Sc in place of one Pd atom 4.5 Å below the Pd(111) surface | rev-vdW-DF2 (remark: this method missed its lab check on pure metals) | Sc-for-Pd substitution energy vs. solid scandium and palladium: -3.81 eV
Ge substituting for one Ti atom 4.2 Å beneath the Si-terminated (021) surface of C49-TiSi₂, axis setting a < c < b | BEEF-vdW on rescaled rev-vdW-DF2 geometries (remark: the same calculation in rev-vdW-DF2 missed its lab check on pure metals; the real surface would probably be partly covered by its own adatoms) | Ge-for-Ti substitution energy vs. solid germanium and titanium: 4.80 eV
Ga atom occupying an Ti site in amorphous Ti₄₂Si₈N₅₀, mean value over the sites sampled | RPBE on r2SCAN geometries (remark: not checked against measurements; a learned potential made the glass) | substitution energy with bulk Ga and bulk Ti as reference states: 2.74 eV
Sc-terminated ScSi(010) slab with Mg substituted at one Sc site 2.6 Å below the surface, lattice parameters c < a < b | BEEF-vdW on rescaled rev-vdW-DF2 geometries (remark: the same calculation in rev-vdW-DF2 missed its lab check on pure metals; run without spin, though it may be magnetic) | Mg-for-Sc substitution energy vs. solid magnesium and scandium: 1.75 eV
Ga substituted for a single top-layer atom at the (100) face of ferromagnetic Ni | BEEF-vdW on rescaled rev-vdW-DF2 geometries (remark: the same calculation in rev-vdW-DF2 missed its lab check on pure metals) | substitution energy ΔE_sub (Ga source: GaH₃ gas minus 3/2 H₂, Ni sink: bulk ferromagnetic Ni): -2.85 eV | energy of the impurity at this site relative to the same kind of site 5.2 Å deep (negative means more stable here): -0.51 eV
Ag in place of one Si atom in the top plane of the Mo/Si-terminated tetragonal MoSi2(110) surface | RPBE on rescaled rev-vdW-DF2 geometries (remark: the same calculation in rev-vdW-DF2 missed its lab check on pure metals) | Ag-for-Si substitution energy vs. solid silver and silicon: 0.59 eV
Ge in place of one Ti atom 0.2 Å below the Si/Ti-terminated Ti5Si3(0001) surface | BEEF-vdW on rescaled rev-vdW-DF2 geometries (remark: the same calculation in rev-vdW-DF2 missed its lab check on pure metals; a whole plane shifted sideways, so it may depend on the slab's size) | Ge-for-Ti substitution energy vs. solid germanium and titanium: 0.30 eV | energy of the impurity at this site relative to the same kind of site 5.1 Å deep (negative means more stable here): -2.20 eV
Hf_Si defect in the topmost plane of the Si-terminated (021) surface of ZrSi₂, lattice parameters c < a < b | BEEF-vdW on rescaled rev-vdW-DF2 geometries (remark: the same calculation in rev-vdW-DF2 missed its lab check on pure metals) | Hf-for-Si substitution energy vs. solid hafnium and silicon: 1.85 eV | energy of the impurity at this site relative to the same kind of site 5.6 Å deep (negative means more stable here): 0.24 eV